| Compound | Symmetry | Case | Functional | Remark | Result |
|---|---|---|---|---|---|
| amorphous SiO2 bearing 4.1 OH groups per square nanometer | - | C atom (in a molecule with no bond to the surface; bonded to 2 O and C) of intact adsorbed tBuCOOH, coverage 0.69 × 10¹⁴ cm⁻² | r2SCAN on r2SCAN+rVV10 geometries | one small patch, and a learned potential made the glass; the surface is metastable, as it has a lower form | Bader charge on C in the ground state 1.57 e |
| a-InGaZnO4 obtained at a quenching rate of 3 K ps⁻¹ | - | O atom (of those within 4 Å) whose 1s level changes most at interstitial H (charge -1) | LAK ΔSCF on r2SCAN geometries | not checked against measurements; a learned potential made the glass; without the cell's charged background, about 0.2 eV higher per unit of positive charge; most sites include a lasting rearrangement of the glass; most sites probably have a lower form | mean O 1s core-level binding-energy shift over 28 sites (relative to the O mean in the defect-free film) -0.31 eV; lowest O 1s core-level shift among 28 sites, relative to the mean O 1s binding energy of the defect-free film -1.16 eV; O 1s core-level shift (CLS) from the mean O 1s BE of the defect-free film, maximum across 28 sites 0.75 eV; mean O 1s binding-energy shift of the 3 sites coordinated by 2 Ga and 1 Zn, referenced to the mean for O in the defect-free film -0.15 eV; O 1s BE shift vs. the defect-free film's O mean (average of the 5 sites with 2 In, 1 Ga, and 1 Zn nearest neighbors) -0.11 eV; mean O 1s binding-energy shift of the 4 sites coordinated by 1 In and 2 Ga, referenced to the mean for O in the defect-free film -0.21 eV |
| the gas-phase reaction W(OMe)6 → W(OMe)5 + OMe | - | - | ωB97M-V//PBE0-D3(BJ) | not checked against measurements | bond dissociation enthalpy (BDE) at 298 K 305.4 kJ/mol; ΔG (298 K, 1 bar) 245 kJ/mol; ΔG (500 K, 1 bar) 205 kJ/mol; ΔG (700 K, 1 bar) 165 kJ/mol |
| h-boron nitride | P63/mmc, No. 194 | complex formed by an interstitial H atom and an interstitial H atom, at the measured lattice, charge 0, atom: N with 3 B at 1.45 Å, 2.4 Å from the defect | r2SCAN meta-GGA | - | ground-state Bader charge of N -2.21 e; change in N Bader charge relative to the perfect crystal 0.01 e |
| Si(OEt)4 adsorbed on β-Si3N4(0001) with 6.0 F and 6.0 NH per nm² | - | coverage 0.67 per nm², intact | r2SCAN+rVV10 | - | shortest donor-H-to-acceptor distance in N-H···O hydrogen bonds from the surface 2.14 Å |
| gaseous TaF4(NH2) | - | name: amidotetrafluorotantalum | ωB97M-V//ωB97X-D3(BJ) | - | Ta 5d weight in the excess-electron MO of the relaxed anion 72 %; F 2p weight in the excess-electron MO of the relaxed anion 14 %; H 1s weight in the excess-electron MO of the relaxed anion 5 %; excess-electron MO fraction outside the free atoms' occupied AO shells (optimized anion) 8 %; r_rms (added-electron orbital, anion at its optimized geometry) 1.4 Å |
| amorphous In-Ga-Zn oxide (In:Ga:Zn = 4:2:3) | - | In atom (neighbours O at 2.08, 2.10, 2.12, 2.13 and 2.22 Å; nearest metal Zn at 2.97 Å; 4.73 Å from the defect) at an O vacancy (charge +1; the missing O was bonded to 3 In; nearest metals In at 2.1 Å, In at 2.1 Å, In at 2.5 Å, Zn at 2.9 Å and In at 3.3 Å) | r2SCAN meta-GGA | not checked against measurements; a learned potential made the glass; it may ionize in a larger cell; this method's Ga and In couplings were 30 to 70% too small in two measured radicals; the isotropic part lacks core polarization; this form is never the stable one in HSE06 | Fermi contact term for ¹¹⁵In 131 MHz; ¹¹⁵In hyperfine coupling tensor principal component (smallest in magnitude) 128 MHz; principal value of A(¹¹⁵In) with the second-largest magnitude 128 MHz; ¹¹⁵In hyperfine coupling tensor principal component (largest in magnitude) 137 MHz |
| otherwise clean Si(001)-2×1 under +1.5% in-plane strain | - | reaction SiH3* → SiH2* + H* (decomposition of an adsorbed fragment; the group's H moves to a surface Si atom that is three or more bonds from its site, and its Si atom bonds to a surface Si atom that is two bonds from its site) at the two atoms of one dimer (Si-SiH3 and Si-H), 2.44 nm² slab cell | transition-state theory on RPBE//r2SCAN+rVV10 | r2SCAN+rVV10 missed its lab check on barriers; a bare dimer is flat rather than buckled in some state; a lower path may exist; a spin crossing wasn't calculated; on this stretched face a flat dimer may be lower | decadic logarithm of the kinetic constant for passing over the barrier, k in s⁻¹, at 400 °C 4.7; decadic logarithm of the kinetic constant for passing over the barrier, k in s⁻¹, at 600 °C 6.5; decadic logarithm of the kinetic constant for passing over the barrier, k in s⁻¹, at 800 °C 7.7; decadic logarithm of the kinetic constant for passing over the barrier, k in s⁻¹, at 1000 °C 8.5 |
| unmodified copper (100) | - | ordered monolayer of the carboxylic acid C12H24O2 (R-COOH → RCOO* + ½ H2, R = undecyl), packing density 3.94 molecules/nm², 1 per supercell | BEEF-vdW on rev-vdW-DF2 geometries | this kind of calculation missed its lab check; such changes were mostly too negative | work function difference (coated minus uncoated) -0.68 eV |
| α-aluminum oxide | R-3c, No. 167 | native O interstitial, charge +1, spin 1/2, about C1 symmetry, nucleus: O with 1 O at 1.33 Å and 1 Al at 1.76 Å, part of the defect and with the most spin | r2SCAN on HSE06 geometries | - | ¹⁷O CQ 15.3 MHz; ∫(ρ↑ − ρ↓) dV over the atom's Voronoi cell 0.508 electrons |
| gaseous TiMeF2⁺ | - | cation of: difluoro(methyl)titanium | ωB97M-V//ωB97X-D3(BJ) | - | multiplicity of the electronic ground state 1 |
| gas-phase dissociation IrMeF2⁺ → IrMeF⁺ (rearranged) + F | - | - | ωB97M-V//ωB97X-D3(BJ) | not checked against measurements | dissociation energy at 0 K 3.38 eV |
| amorphous In-Ga mixed oxide with a molar In-to-Ga ratio of 1:2 | - | Ga atom (bonded to 5 O; 2.41 Å from the defect) at interstitial H (charge +1; as a hydroxyl; nearest metals Ga at 2.4 Å, Ga at 2.5 Å, In at 2.6 Å, In at 2.9 Å and In at 3.1 Å) | HSE06 on r2SCAN geometries | such values missed their lab check; a learned potential made the glass | ⁷¹Ga QCC (C_Q) 10.0 MHz |
| the gas-phase dissociative ionization e⁻ + GaCl3(NH3) → GaCl2(NH3)⁺ + Cl + 2 e⁻ | - | - | PBE0-D3(BJ)//ωB97X-D3(BJ) | not checked against measurements | Eth (thermochemical, 0 K) 11.09 eV |
| gas-phase reaction Te(NMe2) → Te + NMe2 | - | - | ωB97M(2)//PBE0-D3(BJ) | not checked against measurements; spin-orbit coupling is treated only roughly | bond dissociation enthalpy (BDE) at 298 K 195.2 kJ/mol |
| anatase (titanium dioxide) | - | interstitial F atom | r2SCAN meta-GGA | the guest may have taken a host atom's site | net atomic charge of F from Bader analysis, defect charge state +2 -0.76 e; net atomic charge of F from Bader analysis, defect charge state +1 -0.77 e |
| amorphous In-Ga-Zn-O (In:Ga:Zn = 1:1:2) | - | O atom (neighbours Ga at 1.86 Å (which has 4 O), Zn at 1.93 Å (4 O), In at 2.08 Å (4 O); 2.6 Å from the defect) at interstitial H (charge -1; as H on metal; nearest metals Zn at 1.7 Å, In at 1.9 Å, Ga at 2.9 Å, Zn at 3.4 Å and Zn at 3.5 Å) | r2SCAN meta-GGA | not checked against measurements; a learned potential made the glass; usually not the lowest form at this charge; without the cell's charged background, about 0.2 eV higher per unit of positive charge; with the core hole its sign may differ | initial-state O 1s binding energy relative to the average for oxygen in the defect-free film 0.08 eV; initial-state chemical shift of the O 1s XPS binding energy from the same atom's defect-free value -0.72 eV |
| Be and Sn co-doped wurtzite AlN (4.17% and 4.17% of cation sites, respectively) | - | σ = 0, single SQS configuration, Al44Be2Sn2N48 | r2SCAN+rVV10 | - | effective coordination number (ECN) of N 4.0; average bond distance of N to its bonded neighbors 1.892 Å |
| zinc-blende SiGe | F-43m | vacancy of Si, an ordered alloy, charge -2, spin 1, about C3v symmetry, nucleus: Ge with 4 Si at 2.40 to 2.41 Å, 4.1 Å from the atom with the most spin, mean of 3 alike | HSE06 hybrid DFT | the ground state is unsure; the isotropic part lacks core polarization | isotropic ⁷³Ge hyperfine constant -3.91 MHz; ⁷³Ge dipolar hyperfine constant T (A∥ = a_iso + 2T) -0.72 MHz |
| Ru2Al3 | I4/mmm, No. 139 | interstitial Cl atom | r2SCAN meta-GGA | not checked against measurements | defect formation energy relative to the lowest-energy Cl site at the Ru-rich limit where a native defect becomes spontaneous 2.79 eV; defect formation energy relative to the lowest-energy Cl site at the Al-rich limit where a native defect becomes spontaneous 1.71 eV; formation energy relative to the most stable Cl site, at the midpoint of the chemical potential range 2.07 eV |
| amorphous In-Ga-Zn-O (In:Ga:Zn = 1:3:2) | - | O atom (bonded to 2 Ga and 1 Zn at 1.83 to 1.94 Å), defect-free, melt-quenched sample 7 | r2SCAN with semicore states | such values missed their lab check; a learned potential made the glass | nuclear quadrupole coupling constant C_Q of ¹⁷O 5.69 MHz |
| HfMoP | P-62m | r2SCAN structure | r2SCAN + SOC + Boltzmann transport with a constant relaxation time | the same calculation in r2SCAN missed its lab check on Hall coefficients for a constant mean free path; the mean Hall coefficient's sign depends on the scattering that is assumed; so anisotropic that a polycrystal's value can lie far from the mean | ordinary Hall coefficient for B ∥ a and ωcτ ≪ 1 at 295 K (RH < 0 for electrons) 2.19 ×10⁻¹⁰ m³/C; ordinary part of the weak-field Hall coefficient at 295 K for H//c (RH < 0 if electron-like) -7.04 ×10⁻¹⁰ m³/C; direction-averaged ordinary low-field Hall coefficient RH at 295 K (negative for electrons) -0.889 ×10⁻¹⁰ m³/C |
| [TiOCl3(OH)]²⁻ + H⁺ + Cl⁻ ⇌ [TiOCl4]²⁻ + H2O in water | - | - | LC-ωPBE-D3(BJ)/SMD//B3LYP-D4 with no outer waters and a literature proton hydration energy | not checked against measurements, and ωB97M-V/SMD's mean absolute error on binding constants is 8.1 log units | decadic logarithm of Keq at 25 °C 10.6 |
| CaAl2Si2 | P-3m1, No. 164 | DFT-r2SCAN optimised crystal structure | r2SCAN + Boltzmann transport with a constant mean free path | this method missed its lab check; a component's sign depends on the scattering that is assumed; may not be converged; the bands' parts of the mean Hall coefficient nearly cancel, so unequal scattering could change even its sign; so anisotropic that a polycrystal's value can lie far from the mean | ordinary Hall coefficient for B ∥ a and ωcτ ≪ 1 at 295 K (RH < 0 for electrons) -1.23 ×10⁻¹⁰ m³/C; ordinary part of the weak-field Hall coefficient at 295 K for H//c (RH < 0 if electron-like) -32.2 ×10⁻¹⁰ m³/C; direction-averaged ordinary low-field Hall coefficient RH at 295 K (negative for electrons) -11.6 ×10⁻¹⁰ m³/C |
| gaseous NEtMe2 | - | name: ethyldimethylamine | r2SCAN-D4//ωB97X-D3(BJ) | - | adiabatic ionization energy 7.33 eV |
| Au adsorbed on free-standing monolayer 1T-SnS2 | - | - | r2SCAN+rVV10 | depends on the cell's size; such values missed their lab check | trap level Et − Ev (0/-) 2.05 eV; trap depth Ec − Et (0/-) -0.10 eV; ε(0/-1) vs. vacuum -5.06 eV |
| reaction RuCp(CO)* → Ru(CO)* + (Cp)* on Ru(10-15) | - | - | RPBE//rev-vdW-DF2 | - | activation energy from the adsorbed reactant 0.93 eV |
| reaction CpH* → (Cp)* + H* on Ru/Si-terminated CsCl-type RuSi(110) | - | - | harmonic transition-state theory on optB88-vdW//rev-vdW-DF2 | the same calculation in rev-vdW-DF2 missed its lab check on barriers | base-10 logarithm of the forward reaction rate constant in s⁻¹ at 200 °C 4.2; base-10 logarithm of the forward reaction rate constant in s⁻¹ at 300 °C 5.9; base-10 logarithm of the forward reaction rate constant in s⁻¹ at 400 °C 7.1; log₁₀(k_−1/s⁻¹), reverse step, per site with θ = 1 for each reacting adsorbate, T = 300 °C 7.1; log₁₀ of the surface reaction probability per collision from the gas phase at 300 °C -1.6 |
| aqueous conversion of [Ce(NH3)(OH)(H2O)6]²⁺ (distorted square antiprismatic, doublet) to [Ce(NH3)(OH)(H2O)4]²⁺ (octahedral, doublet) | - | stoichiometry completed with H₂O(l) | r2SCAN-D4/SMD//B3LYP-D4 with no outer waters | not checked against measurements; Ce's f orbital was held fixed, which can move it by several kJ/mol | standard Gibbs energy difference (products − reactants) at 25 °C 7.6 kJ/mol |
| HfO2/SiO2 on Si(001) | - | Si dangling bond (backed by two Si and one O) with added OH (charge 0; 0.2 Å into the amorphous SiO2 from the Si/SiO2 interface at the channel's upper face; nearest its centre are O at 0.5 Å, H at 1.0 Å and Si at 1.3 Å) in a stack | PBEsol on HSE06 geometries | atoms' shifts narrowly missed their lab check; one small model of the interface | initial-state Si 2p binding energy shift due to the defect, for a single atom 3.2 Å from the defect centre 0.06 eV; initial-state O 1s binding energy shift due to the defect, for a single atom 3.3 Å from the defect centre 0.20 eV; initial-state Si 2p binding energy shift due to the defect, for a single atom 3.4 Å from the defect centre 0.15 eV; initial-state O 1s binding energy shift due to the defect, for a single atom 3.4 Å from the defect centre -0.06 eV; initial-state O 1s binding energy shift due to the defect, for a single atom 3.5 Å from the defect centre 0.01 eV; initial-state Si 2p binding energy shift due to the defect, for a single atom 3.7 Å from the defect centre -0.01 eV |
| Ag cluster with 4 atoms on Ti(0001) | - | lowest in energy among the heaped or upright isomers | GGA-PBEsol | the program warned about an electronic state; the slab's magnetism may be an artefact | minimum Ag-Ag interatomic distance in the cluster 2.73 Å; shortest interatomic distance to Ti in the surface 2.72 Å; Σm_Hirshfeld over the cluster atoms (spin only) 0.0 μ_B; adhesion energy relative to the free cluster frozen in its supported geometry (positive = bound) 7.88 eV |
| gas-phase reaction AlF3(NCMe) → AlF3 + MeCN | - | NCMe: acetonitrile | ωB97M-V//PBE0-D3(BJ) | this method missed its lab check | bond dissociation enthalpy (BDE) at 298 K 128.8 kJ/mol; ΔG (298 K, 1 bar) 88 kJ/mol; ΔG (500 K, 1 bar) 59 kJ/mol; ΔG (700 K, 1 bar) 30 kJ/mol |